r2SCAN + T-matrix and Boltzmann transport gives an antimony dopant on a carbon site (SbC) in beta-SiC (q = +1, without phonon-carrier scattering) (remark: this method missed its lab check on dopants that give free carriers; the defect's scattering is probably a little low; may not be converged in the phonon mesh) a number density of defects degrading the 300 K lattice thermal conductivity by 10% of 1.6e+18 cm^-3 and a number density of defects degrading the 300 K lattice thermal conductivity by 50% of 4.2e+19 cm^-3. HSE06 (partly with r2SCAN force constants) + T-matrix and Boltzmann transport gives Sb on Al's site in wurtzite AlN (P63mc) (neutral, averaged over directions) (remark: the same calculation in r2SCAN missed its lab check) a number density of defects degrading the 300 K lattice thermal conductivity by 10% of 1.6e+18 cm^-3 and a number density of defects degrading the 300 K lattice thermal conductivity by 50% of 3.1e+19 cm^-3. r2SCAN + T-matrix and Boltzmann transport predicts that a substitutional platinum dopant (PtC) in diamond (C) (defect charge -1, spin moment 3 μB, phonon-electron scattering not included) (remark: this method missed its lab check on dopants that give free carriers; leaves out scattering by the defect's spin or reorientation) has a number density of defects degrading the 300 K lattice thermal conductivity by 10% of 1.3e+18 cm^-3 and a number density of defects degrading the 300 K lattice thermal conductivity by 50% of 1.7e+19 cm^-3. HSE06 (partly with r2SCAN force constants) + T-matrix and Boltzmann transport gives Au on Ga's site in ZnInGaO4 (R3m) (ordered model, neutral, averaged over directions) (remark: the same calculation in r2SCAN missed its lab check; the real, disordered material conducts heat much less well) a number density of defects degrading the 300 K lattice thermal conductivity by 10% of 1.6e+19 cm^-3 and a number density of defects degrading the 300 K lattice thermal conductivity by 50% of 3.7e+20 cm^-3. r2SCAN + T-matrix and Boltzmann transport predicts that K on Ga's site in zinc-blende GaAs (F-43m) (charge -2, K relaxed off the site, no free-carrier scattering) (remark: this method missed its lab check on dopants that give free carriers; the defect's scattering is probably a little low; rough, as an atom is too loosely held to be harmonic) has a number density of defects degrading the 300 K lattice thermal conductivity by 10% of 2.5e+18 cm^-3 and a number density of defects degrading the 300 K lattice thermal conductivity by 50% of 4.3e+19 cm^-3. HSE06 (partly with r2SCAN force constants) + T-matrix and Boltzmann transport predicts that Rh on Al's site in α-Al2O3 (R-3c) (neutral, averaged over directions) (remark: the same calculation in r2SCAN missed its lab check) has a number density of defects degrading the 300 K lattice thermal conductivity by 10% of 4.3e+19 cm^-3 and a number density of defects degrading the 300 K lattice thermal conductivity by 50% of 7.1e+20 cm^-3.